First-principles data

| Crystal | Space group | Case | Theory | Surface energy [J m⁻²] |
|---|---|---|---|---|
| (11-20) Ba<sub>5</sub>V<sub>5</sub>O<sub>14</sub> surface | P-3m1, #164 | - | r²SCAN | 0.92 |
| (331) ordered W<sub>0.25</sub>Mo<sub>0.75</sub> surface | Fm-3m, #225 | - | r²SCAN | 3.35 |
| (011) Ti<sub>4</sub>Tc<sub>3</sub>Pt surface | Pmmm, #47 | - | r²SCAN | 2.90 |
| (210) antiperovskite MgCo<sub>3</sub>C surface | Pm-3m, #221 | - | r²SCAN | 2.33 |
| (011) ordered Sr<sub>0.5</sub>Ca<sub>0.5</sub>CO<sub>3</sub> surface | Pmc2<sub>1</sub>, #26 | - | r²SCAN | 0.55 |
| (061) Sc<sub>2</sub>Ni<sub>2</sub>Sn surface | Cmmm, #65 | without spin polarization | r²SCAN | 1.44 |
| (130) ThCo<sub>2</sub>Ni<sub>3</sub> surface | Cmmm, #65 | - | r²SCAN | 2.10 |
| (310) NaB<sub>3</sub>H<sub>8</sub> surface | Pmn2<sub>1</sub>, #31 | - | r2SCAN+rVV10 | 0.25 |
| (201) HfZrC surface | C2/m, #12 | - | PBEsol | 2.06 |
| (001) Ba<sub>2</sub>PbO<sub>3</sub> surface | P2<sub>1</sub>/c, #14 | - | r²SCAN | 0.41 |
| (001) Cs<sub>2</sub>Ca<sub>2</sub>TeO<sub>6</sub> surface | C2/m, #12 | - | r²SCAN | 0.19 |
| Mg2OsH4 | Cmcm | (310) surface | r2SCAN+rVV10 | 0.98 |
| (001) Ba<sub>2</sub>Ca<sub>2</sub>Sb<sub>2</sub>O surface | I4/mmm, #139 | - | r2SCAN+rVV10 | 0.39 |
| (0001) YGa<sub>2</sub> surface | P6/mmm, #191 | - | r2SCAN+rVV10 | 1.80 |
| Sc2Ti2O7 | C2/m | (021) surface | r²SCAN | 1.12 |
| (010) CuAsTe surface | Pnma, #62 | - | r2SCAN+rVV10 | 0.53 |